monoclinic BaBON in P2₁/c
functional: HSE06 hybrid DFT
calculated energy gap: 4.07 eV

monoclinic Na₃LiNp₂N₆ in C2/m
functional: r²SCAN with spin–orbit coupling
spin-orbit-induced spin splitting in the valence band: 0.00 meV
valence-band spin-splitting coefficient α: 0.00 eV Å
conduction-band spin splitting: 0.00 meV
conduction-band spin-splitting coefficient α: 0.00 eV Å

rhombohedral Ca₂Rh₃Si in R3̄m
functional: r2SCAN meta-GGA
free-carrier plasma energy without interband screening: 4.28 eV
minimum principal-axis bare plasma energy ħω_p,min: 3.79 eV
lowest bulk plasmon energy: 11.58 eV
−ε′/ε″ (633 nm): 0.10
solar absorptivity of the opaque material: 40 %
VLT (10 nm film): 21 %

trigonal RbCdPuBr₆ in P3̄1c
functional: r²SCAN+rVV10 shifted to the HSE06 gap
lowest photon energy with direct absorption coefficient α_dir ≥ 1 μm⁻¹: 5.14 eV
calculated offset of the absorption onset above the band gap: 1.70 eV
lowest photon energy with direct absorption coefficient α_dir ≥ 10 μm⁻¹: 5.35 eV
direct optical absorption coefficient α at λ = 589 nm: 0.00 per μm
ideal solar conversion efficiency of a 0.5 micron thick PV cell without phonon-assisted absorption: 0.2 %

tetragonal Li₂HgHfF₈ in I4̄
functional: r2SCAN meta-GGA
hull distance: 0.0 meV atom⁻¹
cohesive energy: 4.61 eV/atom
density ρ: 6.49 g cm⁻³
formation enthalpy with spin-orbit coupling: -3.184 eV/atom

MnCO3 in P2/c
functional: r²SCAN+U
electron effective mass at 34° from the normal to the bc plane: 1.0 m_e
effective electron mass in the b direction: 1.4 m_e
electron effective mass me* at 34° from c: 3.6 m_e

YScPtAu in F-43m
functional: r2SCAN meta-GGA
average volume of yttrium atoms by Bader partitioning: 14.1 Å³
average volume of scandium atoms by Bader partitioning: 11.3 Å³
average volume of platinum atoms by Bader partitioning: 28.8 Å³
average volume of gold atoms by Bader partitioning: 27.1 Å³

monoclinic YBiO₄ in C2/c
functional: r2SCAN meta-GGA
elastic modulus c46: 0.0 GPa

rhombohedral PbMn₃Br₈ in R3̄m
functional: r²SCAN+U+rVV10
NN Mn–Br separation: 2.71 Å
NN Pb–Br separation: 2.96 Å

tetragonal PtAsBr in P4₂/mmc
functional: r²SCAN+rVV10
occupation n_5d per Pt atom: 8.7
occupied Pt 5d band center relative to the Fermi level: -3.67 eV
occupation n_4s per As atom: 1.7
occupied As 4s band center relative to the Fermi level: -11.14 eV
occupation n_4p per As atom: 3.2
occupied As 4p band center relative to the Fermi level: -3.90 eV

trigonal FeIrCl₆ in P3̄1c
functional: r²SCAN+U+rVV10 shifted to the HSE06 gap
index of refraction at 589 nm for light polarized perpendicular to the c-axis: 3.27
c-axis refractive index at 589 nm: 2.59

triclinic Nd₅V₂O₁₂ in P1̄
functional: r²SCAN+U
remark: 4f levels left out
hull distance: 20 meV atom⁻¹
density ρ: 6.20 g cm⁻³
total mag. moment w/o 4f contribution: 0.00 μB per formula unit